DFT results

We ran HSE06 hybrid DFT on LaN4Ni2 (I41/a) and found that its density of states within about 0.4 eV of the Fermi level is 0.433 states/eV per atom.